DFT results

| crystal | space group | method | result |
|---|---|---|---|
| CdCa2Cs3F9 | P-3m1 | r2SCAN | average Cs Bader charge 0.91 e; average Ca Bader charge 1.67 e; average Cd Bader charge 1.49 e; average F Bader charge -0.84 e |
| SrPd2InGe | P4/nmm | r2SCAN | average Sr Bader charge 1.42 e; average Pd Bader charge -0.79 e; average In Bader charge 0.19 e; average Ge Bader charge -0.03 e |
| SnAl2InS6 | C2/c | r2SCAN | average In Bader charge 1.48 e; average Al Bader charge 2.35 e; average Sn Bader charge 1.41 e; average S Bader charge -1.26 e |
| Sc2HfS5 | Cmcm | r2SCAN | average Sc Bader charge 1.88 e; average Hf Bader charge 2.27 e; average S Bader charge -1.21 e |
| Cd2GeP4 | Pnma | r2SCAN | average Cd Bader charge 0.66 e; average Ge Bader charge 0.71 e; average P Bader charge -0.51 e |
| Rh5ZnS8 | F-43m | r2SCAN | average Zn Bader charge 0.93 e; average Rh Bader charge 0.60 e; average S Bader charge -0.49 e |
| MnTi5P6O24 | P1 | r²SCAN+U | average Mn Bader charge 1.62 e; average Ti Bader charge 2.21 e; average P Bader charge 3.90 e; average O Bader charge -1.50 e |
| BaKPSe4 | Pnma | r²SCAN+rVV10 | average K Bader charge 0.85 e; average Ba Bader charge 1.47 e; average P Bader charge 0.53 e; average Se Bader charge -0.71 e |
| SnKRbSe2S | P-1 | r²SCAN+rVV10 | average Rb Bader charge 0.82 e; average K Bader charge 0.82 e; average Sn Bader charge 1.34 e; average Se Bader charge -0.94 e; average S Bader charge -1.11 e |
| Pd2Mg5Sc | Immm | r2SCAN | average Sc Bader charge 1.52 e; average Pd Bader charge -3.25 e |
| HoCsSiS4 | P2_12_12_1 | r²SCAN+rVV10 | average Cs Bader charge 0.84 e; average Ho Bader charge 2.00 e; average Si Bader charge 2.71 e; average S Bader charge -1.39 e |
| SnMnCaO4 | Imma | r²SCAN+U | average Ca Bader charge 1.58 e; average Mn Bader charge 1.52 e; average Sn Bader charge 2.51 e; average O Bader charge -1.40 e |
| GaKSi3O8 feldspar | P-1 | r2SCAN | average K Bader charge 0.90 e; average Ga Bader charge 2.03 e; average Si Bader charge 3.35 e; average O Bader charge -1.62 e |
| AlTi2B2 | Cmmm | r2SCAN | average Ti Bader charge 1.31 e; average Al Bader charge 0.27 e; average B Bader charge -1.45 e |
| GdScO3 | R-3c | r2SCAN | average Gd Bader charge 2.13 e; average Sc Bader charge 2.08 e; average O Bader charge -1.40 e |
| ThRh2Si2 | I4/mmm | r2SCAN | average Th Bader charge 1.86 e; average Rh Bader charge -0.96 e; average Si Bader charge 0.03 e |
| hcp technetium | P6_3/mmc | r2SCAN | average Tc Bader charge 0.00 e |
| C6H2CdN2O4 | P21/c | r²SCAN+rVV10 | average Cd Bader charge 1.38 e; average C Bader charge 0.98 e; average O Bader charge -1.25 e; average N Bader charge -1.30 e; average H Bader charge 0.16 e |
| NpSe2BrCl | P-1 | r²SCAN+rVV10 | average Np Bader charge 2.00 e; average Se Bader charge -0.36 e; average Br Bader charge -0.61 e; average Cl Bader charge -0.67 e |
| Fe5Ge3O12 | Fdd2 | r²SCAN+U | average Fe Bader charge 1.69 e; average Ge Bader charge 2.45 e; average O Bader charge -1.32 e |
| Sr3AsN | Pnma | r²SCAN+rVV10 | average Sr Bader charge 1.37 e; average As Bader charge -2.07 e; average N Bader charge -2.04 e |
| Rh2In2O7 | Fd-3m | r2SCAN | average In Bader charge 1.97 e; average Rh Bader charge 1.69 e; average O Bader charge -1.05 e |
| Y3RhPt | P21/c | r2SCAN | average Y Bader charge 1.53 e; average Rh Bader charge -2.19 e; average Pt Bader charge -2.41 e |
| GaSrTeO6 | P-31c | r2SCAN | average Sr Bader charge 1.71 e; average Ga Bader charge 2.01 e; average Te Bader charge 3.45 e; average O Bader charge -1.20 e |